Relaxed structures from a DFT study of these cases:
- C on O's site with added H near the interface of amorphous Al2O3 on amorphous InGaZn4O7
- C on O's site near the interface of amorphous Al2O3 on amorphous InGaZn4O7

They can include metastable forms and reference structures, such as a clean host or a free molecule. Learned potentials proposed many of the starting structures, and made any amorphous part.

A periodic cell (Al52CGa11HIn11O154Zn44, net moment 1 μB), relaxed in r2SCAN:
274
Lattice="11 0 0 0 11 0 0 0 25.5228" pbc="T T T"
Al 3.622 1.359 0.048
Zn 3.569 4.404 0.047
Zn 0.552 1.334 0.204
O 5.519 3.9 0.171
O 8.559 7.757 0.171
Al 10.681 4.583 0.348
Zn 2.244 6.975 0.378
Zn 10.513 7.908 0.439
Zn 5.084 8.638 0.378
Ga 6.644 0.504 0.516
O 7.004 9.735 0.582
In 7.558 5.816 0.664
O 3.204 8.847 0.792
Zn 8.614 2.306 1.429
O 2.983 5.605 1.44
O 6 7.199 1.426
O 3.953 1.868 1.708
O 10.415 1.55 1.828
O 6.872 1.363 2.127
O 7.749 3.981 2.061
O 10.843 4.473 2.137
O 0.861 7.605 2.086
In 7.734 8.451 2.121
In 5.693 3.192 2.279
Zn 4.455 6.519 2.384
Zn 1.341 5.702 2.576
O 8.677 6.594 2.557
Zn 2.356 8.894 2.631
Zn 10.708 10.89 2.799
Ga 3.039 0.944 3.05
O 9.526 9.357 2.956
O 1.66 10.672 3.031
Zn 0.315 2.776 3.161
O 4.853 4.872 3.321
Zn 10.466 7.671 3.521
In 8.917 4.816 3.642
O 3.784 7.903 3.624
O 6.936 9.572 3.66
O 2.143 2.425 3.787
O 4.392 10.974 3.819
Zn 6.299 0.613 3.85
O 5.476 2.503 4.383
O 1.93 5.461 4.441
Zn 5.251 8.943 4.463
Ga 8.633 10.008 4.605
O 10.17 3.357 4.694
In 3.399 3.836 4.659
O 10.268 0.156 4.79
Zn 5.711 5.754 4.833
O 0.902 8.359 4.84
O 9.925 6.3 5.032
Zn 2.59 7.295 5.073
Zn 1.006 10.302 5.209
O 7.536 5.016 5.274
O 7.656 0.433 5.359
O 6.318 7.379 5.594
Zn 4.297 0.534 5.693
In 0.347 4.821 5.733
O 8.894 8.632 5.805
Zn 9.412 1.57 5.91
Ga 8.095 6.855 5.926
O 4.625 4.651 6.083
O 2.441 0.226 6.15
In 6.433 3.238 6.179
O 5.044 9.761 6.218
O 1.798 3.55 6.603
In 10.726 7.947 6.595
O 3.253 7.725 6.825
Zn 6.634 10.798 6.915
O 5.391 1.459 7.041
Zn 1.497 1.615 6.983
O 8.189 2.479 7.139
Zn 5.349 8.166 7.288
O 0.537 6.156 7.415
O 0.772 9.501 7.43
Zn 2.837 9.605 7.391
O 10.689 1.473 7.577
O 8.698 6.875 7.744
Zn 4.667 5.139 7.947
O 6.223 4.043 8.212
Zn 2.299 6.804 8.191
O 6.74 9.599 8.424
Zn 9.695 2.868 8.533
Ga 1.931 3.788 8.462
Zn 4.239 1.18 8.583
O 5.553 6.761 8.579
Zn 0.036 10.829 8.617
O 2.533 2.079 8.83
Zn 6.985 2.355 8.784
Zn 7.269 5.624 8.872
Zn 10.209 5.722 8.932
O 3.85 10.287 8.931
O 3.051 5.107 9.018
In 8.311 8.482 9.184
O 8.766 4.467 9.345
O 0.368 3.989 9.379
O 9.496 10.13 9.666
O 2.326 7.708 9.834
O 5.692 1.399 9.935
O 8.558 2.041 10.066
Zn 5.684 10.198 10.072
O 10.39 7.162 10.225
O 1.15 10.944 10.236
Zn 5.422 7.115 10.487
O 7.481 7.058 10.455
In 2.832 9.578 10.685
Ga 8.542 0.364 10.791
In 2.138 1.67 10.939
Zn 3.421 5.114 10.998
Ga 1.038 7.248 11.037
Ga 8.423 3.677 11.106
O 4.759 8.805 11.242
Zn 0.397 4.379 11.347
O 7.171 10.338 11.337
Ga 5.384 2.512 11.368
O 3.658 3.172 11.379
O 6.61 3.915 11.383
Zn 10.764 9.958 11.376
Zn 8.963 6.951 11.74
O 3.47 0.286 11.809
O 9.602 4.942 11.831
O 1.652 5.758 12.019
O 1.186 8.798 12.021
O 0.707 2.638 12.118
C 4.846 6.003 12.101
O 9.745 0.388 12.175
O 9.418 8.652 12.64
Zn 6.568 5.357 12.834
O 8.48 2.643 12.886
H 4.224 5.602 12.912
Zn 4.836 7.929 13.013
Zn 7.792 9.631 13.028
O 5.617 1.66 13.116
Ga 10.192 1.944 13.092
Al 4.115 0.543 13.398
O 8.088 6.256 13.652
Zn 0.037 8.606 13.679
Zn 9.737 5.287 13.779
O 3.047 7.543 13.855
Al 2.009 6.086 14
Ga 7.131 2.416 14.11
Zn 1.566 2.726 14.114
Zn 4.342 3.247 14.106
O 6.421 8.379 14.127
O 2.753 4.445 14.216
O 0.242 6.702 14.221
O 3.178 1.673 14.268
O 4.27 9.99 14.321
O 0.212 1.249 14.395
O 10.603 3.751 14.391
O 6.234 4.071 14.36
O 7.24 10.708 14.599
O 1.274 9.636 14.82
Al 2.891 8.924 14.932
Al 7.63 7.343 14.992
Al 5.831 9.808 15.264
Al 0.402 0.011 15.541
O 7.83 1.923 15.774
O 9.106 7.833 15.865
Al 8.169 0.218 15.983
O 4.37 5.705 16.008
O 1.835 6.027 15.971
Al 0.197 6.743 16.049
O 9.744 10.437 15.955
Al 10.789 3.795 16.116
Al 2.972 4.459 16.137
Al 5.928 4.799 16.059
O 4.6 3.255 16.156
O 6.841 6.406 16.231
O 1.52 3.268 16.26
O 5.347 0.18 16.558
O 10.133 5.436 16.597
O 3.222 8.431 16.583
O 6.416 8.934 16.706
O 0.938 0.542 17.049
O 7.415 4.185 17.001
Al 9.772 8.993 16.984
Al 4.854 1.801 17.114
O 0.372 8.22 17.072
O 9.875 2.885 17.249
Al 3.536 6.505 17.408
Al 1.638 2.009 17.527
Al 7.979 2.558 17.532
Al 8.577 5.394 17.549
O 7.763 0.045 17.728
Al 6.444 7.481 17.797
Al 1.962 8.676 17.825
O 3.304 1.548 17.946
O 3.08 4.747 17.928
Al 6.107 10.27 17.986
O 6.182 2.353 18.207
O 5.048 6.569 18.435
O 7.804 6.625 18.575
O 2.449 7.219 18.628
O 9.499 9.451 18.679
O 2.241 10.053 18.847
O 1.112 2.948 18.927
O 8.8 1.927 19.106
Al 10.217 3.092 19.106
O 9.195 4.598 19.102
O 5.991 8.839 19.08
Al 8.957 0.164 19.248
O 5.109 0.155 19.332
Al 3.347 0.362 19.262
Al 2.52 4.196 19.481
Al 5.756 3.11 19.724
O 3.954 3.117 20.104
O 6.469 4.705 20.059
O 1.147 5.308 20.068
Al 5.205 5.943 20.08
Al 10.017 8.517 20.073
Al 8.198 5.638 20.157
O 0.744 8.423 20.156
O 10.69 0.27 20.269
Al 2.037 6.975 20.335
Al 1.198 10.157 20.428
O 9.356 7.005 20.478
O 3.582 5.591 20.638
Al 5.049 8.656 20.573
O 7.768 10.82 20.561
O 2.461 0.436 20.801
Al 6.118 0.359 20.874
O 10.544 3.046 20.947
O 3.319 8.35 20.986
O 5.918 2.084 21.155
O 5.864 7.17 21.192
Al 0.58 4.38 21.427
Al 10.752 1.446 21.676
O 9.532 9.202 21.654
O 5.306 9.997 21.666
Al 4.264 2.642 21.849
O 2.195 3.772 22.049
O 8.375 5.559 22.031
O 1.838 6.649 22.144
Al 9.036 7.307 22.2
Al 8.414 10.496 22.234
O 0.961 10.079 22.37
O 9.242 1.141 22.532
Al 3.291 5.345 22.512
Al 2.358 0.33 22.593
O 3.971 1.159 22.779
O 4.719 4.094 22.816
Al 2.979 8.08 22.757
O 1.074 1.627 22.943
O 6.844 0.332 22.999
O 10.792 4.824 22.969
O 7.637 7.951 23.008
Al 5.98 7.228 23.085
O 4.216 6.837 23.166
Al 8.959 4.588 23.344
O 10.441 7.503 23.287
O 7.555 3.387 23.4
Al 10.623 9.321 23.383
Al 5.074 10.574 23.393
O 3.264 9.855 23.498
Al 7.904 1.669 23.558
Al 0.824 6.364 23.666
Al 1.65 3.273 23.779
O 8.969 9.958 23.904
Al 6.042 4.224 24.003
O 2.283 5.1 24.094
O 5.758 8.875 24.098
O 6.54 5.888 24.209
O 1.942 7.874 24.234
Al 7.704 8.898 24.56
O 3.029 2.747 24.762
Al 2.123 9.578 25.02
O 5.05 0.42 25.09
O 0.398 3.164 25.111
O 9.073 4.737 25.127
O 0.299 9.547 25.098
O 8.015 1.483 25.284
O 0.343 6.15 25.432
O 2.177 0.33 25.508

A periodic cell (Al52CGa11HIn11O154Zn44, net moment 1 μB), relaxed in r2SCAN:
274
Lattice="11 0 0 0 11 0 0 0 25.5228" pbc="T T T"
Al 3.615 1.358 0.045
Zn 3.552 4.4 0.058
Zn 0.541 1.329 0.205
O 5.507 3.902 0.181
O 8.548 7.747 0.169
Al 10.673 4.573 0.362
Zn 2.219 6.985 0.411
Zn 5.073 8.635 0.387
Ga 6.636 0.503 0.524
Zn 10.498 7.901 0.459
O 6.999 9.735 0.579
In 7.545 5.807 0.676
O 3.197 8.853 0.804
Zn 8.599 2.31 1.434
O 2.969 5.598 1.447
O 5.985 7.193 1.431
O 3.932 1.872 1.704
O 10.402 1.553 1.821
O 6.853 1.372 2.127
O 7.73 3.978 2.072
O 0.859 7.592 2.088
In 7.723 8.439 2.112
O 10.831 4.462 2.15
In 5.669 3.193 2.286
Zn 4.441 6.509 2.393
Zn 1.333 5.686 2.593
O 8.664 6.585 2.559
Zn 2.344 8.891 2.645
Zn 10.704 10.875 2.759
O 9.522 9.347 2.91
Ga 3.021 0.945 3.046
O 1.648 10.672 3.004
Zn 0.303 2.759 3.169
O 4.83 4.865 3.336
Zn 10.451 7.666 3.52
In 8.909 4.806 3.647
O 3.766 7.894 3.628
O 6.924 9.587 3.624
Zn 6.274 0.617 3.843
O 2.13 2.421 3.795
O 4.376 10.97 3.803
O 5.444 2.502 4.39
Zn 5.244 8.946 4.422
O 1.923 5.449 4.452
Ga 8.623 10.016 4.557
O 10.251 0.154 4.743
O 10.154 3.337 4.705
In 3.388 3.824 4.691
Zn 5.683 5.749 4.846
O 0.886 8.346 4.829
O 9.926 6.274 5.02
Zn 2.571 7.284 5.08
Zn 0.964 10.288 5.205
O 7.648 0.436 5.323
O 7.522 5.016 5.278
O 6.309 7.39 5.538
Zn 4.272 0.515 5.687
In 0.343 4.804 5.742
O 8.894 8.62 5.721
Zn 9.391 1.569 5.858
Ga 8.082 6.868 5.882
O 2.417 0.211 6.125
O 4.615 4.652 6.117
In 6.404 3.251 6.178
O 5.054 9.761 6.179
O 1.806 3.539 6.604
In 10.698 7.92 6.585
O 3.218 7.719 6.835
Zn 1.484 1.614 6.948
Zn 6.634 10.799 6.876
O 5.371 1.456 7.037
O 8.151 2.441 7.117
Zn 5.29 8.161 7.221
O 0.545 6.147 7.412
O 0.724 9.501 7.384
Zn 2.76 9.586 7.387
O 10.668 1.448 7.517
O 8.731 6.925 7.693
Zn 4.642 5.09 8.029
O 6.218 4.018 8.24
Zn 2.33 6.745 8.226
Zn 9.684 2.857 8.444
O 6.729 9.652 8.41
Ga 1.943 3.768 8.477
O 5.578 6.773 8.491
Zn 4.192 1.143 8.554
Zn 0.031 10.833 8.582
Zn 6.927 2.27 8.72
O 2.487 2.033 8.824
Zn 7.256 5.664 8.786
Zn 10.238 5.756 8.926
O 3.777 10.27 8.893
O 3.04 5.064 9.082
O 8.763 4.497 9.191
In 8.248 8.477 9.157
O 0.325 3.933 9.32
O 9.485 10.095 9.599
O 5.659 1.35 9.909
O 2.307 7.649 9.868
O 8.564 2.038 10.03
Zn 5.671 10.21 10.051
O 1.094 10.871 10.229
O 10.428 7.073 10.324
O 7.529 7.021 10.413
Zn 5.402 7.129 10.4
Ga 8.53 0.33 10.689
In 2.829 9.531 10.676
In 2.1 1.589 10.924
Ga 8.347 3.746 10.871
Ga 1.083 7.147 11.12
O 4.778 8.876 11.19
Zn 0.294 4.254 11.264
Zn 10.713 9.778 11.277
O 7.177 10.344 11.313
Ga 5.37 2.428 11.372
O 3.626 3.035 11.423
Zn 3.413 4.982 11.39
O 6.635 3.773 11.462
O 9.517 4.815 11.788
Zn 8.95 6.868 11.805
O 3.394 0.232 11.856
C 4.9 6.034 11.957
O 1.245 8.746 12.034
O 9.687 0.266 12.122
O 0.658 2.547 12.113
O 1.507 5.581 12.097
O 9.43 8.63 12.607
Zn 6.355 5.245 12.915
Zn 5.028 7.845 12.885
Ga 10.195 1.746 12.996
Zn 7.841 9.671 13.005
O 5.636 1.572 13.108
O 8.624 2.706 13.239
Al 4.113 0.508 13.406
Zn 0.076 8.704 13.645
Zn 9.255 4.619 13.746
O 8.039 6.108 13.662
Al 1.339 5.495 14.014
O 3.33 7.469 14.035
Zn 4.334 3.255 14.095
O 6.533 8.429 14.095
Ga 7.106 2.245 14.192
Zn 1.582 2.594 14.207
O 0.256 6.906 14.224
O 3.239 1.645 14.329
O 2.731 4.37 14.255
O 6.227 3.95 14.433
O 0.006 4.205 14.388
O 4.299 9.996 14.361
O 0.118 1.312 14.468
O 7.263 10.812 14.597
H 3.699 6.796 14.671
O 1.344 9.725 14.792
Al 7.653 7.285 14.953
Al 2.929 8.944 14.963
Al 5.876 9.829 15.237
Al 0.402 0.028 15.571
O 9.093 7.889 15.841
O 7.86 1.925 15.896
O 1.391 5.651 16.022
O 4.235 5.761 15.983
Al 10.958 6.871 15.965
O 9.743 10.457 15.966
Al 8.168 0.224 16.054
Al 5.872 4.799 16.076
O 4.597 3.313 16.246
Al 0.074 4.169 16.222
Al 2.952 4.41 16.17
O 6.736 6.437 16.186
O 1.615 3.143 16.281
O 5.386 0.221 16.566
O 9.944 5.588 16.588
O 3.147 8.348 16.601
O 6.348 8.936 16.696
O 7.362 4.235 17.03
Al 9.739 9.031 17.009
O 0.917 0.496 17.107
O 0.341 8.26 17.054
Al 4.882 1.823 17.16
O 10.017 3.142 17.213
Al 8.04 2.661 17.53
Al 3.553 6.498 17.506
Al 1.645 1.955 17.568
Al 8.546 5.39 17.612
Al 6.42 7.482 17.78
Al 1.911 8.656 17.849
O 7.768 10.919 17.768
O 3.323 1.515 17.973
O 3.061 4.77 17.953
Al 6.086 10.257 17.991
O 6.231 2.355 18.253
O 5.066 6.52 18.449
O 7.77 6.642 18.589
O 2.424 7.21 18.66
O 9.526 9.437 18.713
O 8.927 1.889 18.949
O 2.25 10.025 18.869
O 1.16 2.937 18.958
Al 10.274 3.132 19.068
O 5.939 8.816 19.073
Al 8.977 0.143 19.242
O 9.134 4.573 19.152
Al 3.359 0.332 19.285
O 5.121 0.149 19.351
Al 2.525 4.189 19.514
Al 5.768 3.11 19.753
O 3.969 3.122 20.12
O 6.465 4.706 20.105
O 1.13 5.301 20.078
Al 5.202 5.936 20.116
Al 10.018 8.5 20.101
Al 8.166 5.643 20.199
O 0.742 8.41 20.178
O 10.698 0.256 20.293
Al 2.02 6.966 20.364
O 9.342 6.993 20.498
Al 1.2 10.145 20.452
Al 5.037 8.654 20.59
O 7.79 10.857 20.57
O 3.57 5.59 20.651
O 2.468 0.418 20.819
Al 6.13 0.357 20.889
O 10.536 3.043 20.928
O 3.312 8.342 21.006
O 5.925 2.081 21.18
O 5.86 7.172 21.208
Al 0.563 4.373 21.438
Al 10.749 1.452 21.674
O 9.526 9.195 21.669
O 5.313 9.994 21.675
Al 4.269 2.634 21.865
O 2.184 3.772 22.049
O 8.358 5.566 22.063
O 1.828 6.642 22.163
Al 9.027 7.306 22.223
Al 8.426 10.504 22.245
O 0.964 10.062 22.393
O 9.244 1.153 22.544
Al 3.28 5.339 22.529
Al 2.354 0.323 22.612
O 3.97 1.151 22.79
O 4.711 4.092 22.825
Al 2.973 8.074 22.778
O 1.07 1.626 22.94
O 6.847 0.325 23.006
O 10.776 4.813 22.978
O 7.627 7.957 23.018
Al 5.972 7.228 23.105
O 4.209 6.828 23.178
O 10.437 7.498 23.302
O 7.542 3.385 23.41
Al 8.947 4.584 23.364
Al 10.623 9.314 23.405
Al 5.072 10.566 23.403
O 3.266 9.845 23.509
Al 7.898 1.67 23.568
Al 0.817 6.356 23.685
Al 1.642 3.269 23.784
O 8.972 9.96 23.915
Al 6.031 4.224 24.015
O 2.268 5.092 24.102
O 5.746 8.87 24.107
O 6.532 5.886 24.222
O 1.937 7.866 24.252
Al 7.699 8.901 24.567
O 3.029 2.747 24.755
Al 2.118 9.574 25.031
O 5.044 0.418 25.095
O 0.395 3.161 25.117
O 9.063 4.722 25.146
O 0.294 9.539 25.119
O 8.008 1.48 25.291
O 0.327 6.141 25.444
O 2.168 0.334 25.485

A periodic cell (Al52CGa11HIn11O154Zn44, charge +1), relaxed in r2SCAN:
274
Lattice="11 0 0 0 11 0 0 0 25.5228" pbc="T T T"
Al 3.625 1.36 0.031
Zn 3.565 4.401 0.054
Zn 0.55 1.335 0.183
O 5.516 3.905 0.172
O 8.555 7.751 0.166
Al 10.679 4.577 0.36
Zn 2.236 6.975 0.388
Zn 10.505 7.901 0.448
Zn 5.083 8.637 0.38
Ga 6.643 0.502 0.519
O 7.005 9.734 0.576
In 7.549 5.811 0.668
O 3.205 8.851 0.793
Zn 8.603 2.313 1.414
O 2.973 5.6 1.442
O 5.989 7.197 1.428
O 3.948 1.869 1.693
O 10.408 1.558 1.803
O 6.863 1.367 2.122
O 7.738 3.978 2.058
O 0.864 7.596 2.091
In 7.726 8.441 2.11
O 10.834 4.464 2.15
In 5.685 3.192 2.271
Zn 4.447 6.509 2.384
Zn 1.339 5.688 2.584
O 8.66 6.585 2.552
Zn 2.358 8.884 2.618
Zn 10.675 10.879 2.718
O 9.527 9.341 2.921
Ga 3.034 0.95 3.025
O 1.647 10.672 2.999
Zn 0.301 2.756 3.165
O 4.83 4.856 3.313
Zn 10.463 7.664 3.511
In 8.915 4.804 3.631
O 3.772 7.897 3.622
O 6.935 9.598 3.623
Zn 6.274 0.623 3.844
O 2.131 2.409 3.789
O 4.363 10.973 3.822
O 5.465 2.496 4.373
Zn 5.258 8.945 4.405
O 1.921 5.453 4.45
Ga 8.633 10.02 4.563
O 10.266 0.164 4.731
O 10.152 3.339 4.701
In 3.386 3.821 4.671
Zn 5.704 5.732 4.812
O 0.901 8.381 4.839
O 9.924 6.3 5.005
Zn 1.037 10.333 5.038
Zn 2.576 7.288 5.069
O 7.658 0.441 5.327
O 7.536 5.007 5.269
O 6.319 7.379 5.506
Zn 4.244 0.476 5.71
In 0.337 4.805 5.732
O 8.891 8.644 5.763
Zn 9.386 1.564 5.862
Ga 8.097 6.869 5.855
O 4.623 4.647 6.082
O 2.382 0.157 6.171
In 6.405 3.243 6.156
O 5.08 9.746 6.178
O 1.768 3.492 6.587
In 10.72 7.958 6.571
O 3.207 7.721 6.833
Zn 1.434 1.583 6.95
Zn 6.637 10.8 6.872
O 5.346 1.448 7.041
O 8.14 2.433 7.127
Zn 5.244 8.113 7.162
O 0.514 6.152 7.39
Zn 2.717 9.561 7.434
O 10.631 1.412 7.552
O 0.738 9.375 7.613
O 8.689 6.897 7.686
Zn 4.627 5.072 7.995
O 6.212 4.021 8.212
Zn 2.296 6.742 8.217
Zn 9.648 2.841 8.468
Ga 1.925 3.749 8.457
O 5.583 6.771 8.461
O 6.74 9.732 8.456
Zn 4.171 1.138 8.559
Zn 10.988 10.811 8.617
Zn 6.886 2.264 8.701
Zn 7.261 5.661 8.705
O 2.465 2.015 8.848
Zn 10.223 5.748 8.889
O 3.795 10.249 8.938
O 3.013 5.065 8.967
In 8.22 8.473 9.101
O 8.74 4.5 9.207
O 0.299 3.918 9.302
O 9.426 10.095 9.645
O 5.616 1.399 9.931
O 2.366 7.591 9.904
O 8.476 2.063 10.079
Zn 5.628 10.191 10.062
O 10.443 7.03 10.321
O 1.062 10.863 10.277
Zn 5.404 7.043 10.361
O 7.522 7.046 10.409
Ga 8.437 0.331 10.694
In 2.786 9.506 10.674
In 2.081 1.576 10.934
Ga 8.267 3.79 10.877
Ga 1.089 7.119 11.106
Zn 0.231 4.246 11.228
O 4.755 8.746 11.204
Zn 10.669 9.775 11.293
Ga 5.333 2.466 11.387
O 7.066 10.398 11.382
O 3.58 3.029 11.507
O 6.521 3.91 11.466
O 3.428 0.203 11.824
O 9.469 4.828 11.799
Zn 8.961 6.887 11.768
Zn 3.322 4.908 11.86
C 4.943 5.907 11.868
O 1.231 8.717 12.027
O 9.597 0.255 12.14
O 0.62 2.547 12.1
O 1.457 5.554 12.139
O 9.431 8.626 12.612
Zn 5.078 8.031 12.932
Ga 10.154 1.743 12.975
Zn 6.405 5.351 12.997
Zn 7.893 9.734 13.017
O 5.61 1.615 13.129
O 8.583 2.723 13.211
Al 4.111 0.5 13.387
Zn 0.083 8.689 13.642
O 8.055 6.134 13.703
Zn 9.239 4.617 13.752
O 3.458 7.462 14
Al 1.278 5.457 14.05
O 6.577 8.456 14.107
Ga 7.103 2.257 14.212
Zn 1.554 2.568 14.198
Zn 4.341 3.166 14.192
O 2.732 4.361 14.193
O 0.252 6.902 14.242
O 3.195 1.589 14.328
O 4.337 9.98 14.332
O 0.093 1.286 14.435
O 6.216 3.98 14.435
O 10.976 4.177 14.408
O 7.274 10.854 14.604
H 3.78 6.778 14.661
O 1.374 9.711 14.763
Al 2.955 8.927 14.944
Al 7.674 7.314 14.992
Al 5.899 9.87 15.264
Al 0.42 0.013 15.543
O 7.872 1.949 15.901
O 9.124 7.881 15.867
O 1.397 5.629 16.001
O 4.228 5.751 15.961
Al 10.952 6.879 15.984
O 9.758 10.45 15.952
Al 8.2 0.248 16.06
Al 5.881 4.813 16.09
O 4.597 3.3 16.247
Al 0.067 4.152 16.241
Al 2.943 4.412 16.17
O 6.715 6.459 16.181
O 1.621 3.133 16.26
O 5.391 0.222 16.569
O 9.966 5.583 16.617
O 3.16 8.33 16.577
O 6.401 8.954 16.696
O 7.375 4.253 17.028
Al 9.761 9.044 17.023
O 0.941 0.487 17.074
O 0.364 8.271 17.051
Al 4.892 1.819 17.188
O 10.013 3.13 17.224
Al 8.045 2.673 17.547
Al 3.567 6.494 17.503
Al 1.655 1.945 17.56
Al 8.565 5.391 17.637
Al 6.429 7.491 17.786
Al 1.934 8.663 17.845
O 7.787 10.944 17.767
O 3.064 4.77 17.942
O 3.33 1.516 17.976
Al 6.112 10.27 18.006
O 6.241 2.375 18.254
O 5.082 6.503 18.432
O 7.782 6.651 18.588
O 2.443 7.213 18.651
O 9.533 9.445 18.718
O 1.166 2.939 18.939
O 2.273 10.031 18.861
O 8.926 1.9 18.97
Al 10.282 3.13 19.082
O 5.921 8.818 19.06
O 9.14 4.573 19.164
O 5.145 0.17 19.35
Al 8.992 0.154 19.256
Al 3.378 0.337 19.294
Al 2.534 4.19 19.511
Al 5.78 3.118 19.764
O 3.978 3.125 20.114
O 6.477 4.714 20.106
O 1.139 5.301 20.067
Al 5.21 5.94 20.113
Al 10.029 8.502 20.102
Al 8.172 5.647 20.212
O 0.754 8.414 20.162
O 10.71 0.264 20.287
Al 2.029 6.968 20.358
Al 1.212 10.147 20.449
O 9.352 6.996 20.498
O 3.577 5.595 20.64
Al 5.036 8.659 20.59
O 7.796 10.85 20.567
O 2.476 0.422 20.817
Al 6.144 0.367 20.911
O 10.557 3.045 20.93
O 3.312 8.346 20.999
O 5.932 2.092 21.188
O 5.867 7.179 21.199
Al 0.577 4.383 21.437
Al 10.761 1.454 21.677
O 9.541 9.199 21.668
O 5.307 10 21.668
Al 4.268 2.642 21.866
O 2.197 3.775 22.044
O 8.366 5.572 22.067
O 1.832 6.641 22.155
Al 9.036 7.311 22.224
Al 8.434 10.502 22.243
O 0.971 10.067 22.387
O 9.25 1.154 22.535
Al 3.289 5.346 22.526
Al 2.362 0.327 22.611
O 3.975 1.157 22.789
O 4.718 4.102 22.819
Al 2.975 8.08 22.771
O 1.078 1.629 22.944
O 6.85 0.33 22.985
O 10.786 4.819 22.974
O 7.633 7.967 23.009
Al 5.978 7.235 23.101
O 4.215 6.837 23.168
O 10.443 7.503 23.304
O 7.552 3.391 23.403
Al 8.958 4.586 23.363
Al 10.63 9.32 23.403
Al 5.074 10.566 23.401
O 3.269 9.849 23.505
Al 7.902 1.674 23.556
Al 0.822 6.359 23.68
Al 1.65 3.277 23.782
O 8.978 9.965 23.913
Al 6.04 4.231 24.007
O 2.278 5.099 24.098
O 5.752 8.876 24.101
O 6.537 5.894 24.217
O 1.938 7.871 24.243
Al 7.707 8.904 24.564
O 3.036 2.752 24.751
Al 2.123 9.577 25.026
O 5.053 0.418 25.087
O 0.403 3.169 25.112
O 9.071 4.727 25.143
O 0.3 9.546 25.118
O 8.01 1.478 25.279
O 0.338 6.145 25.443
O 2.178 0.335 25.489
